Simulation summary

crystal, system, theory, d_min(O–Si) reached in the cell [Å], closest approach between any two silicon atoms in the cell [Å]
Si2N2O, "recoiling Si atom, sinoite structure, axes c < b < a, bonded to 3 N and 1 O, 200-atom cell at 0 K, kicked about 3° off [010], 31° from pointing at a bonded neighbour, on a line that passes 0.9 Å from the N atom 1.5 Å ahead, one trajectory after a recoil of 51.4 eV", r2SCAN molecular dynamics, 1.44, 1.99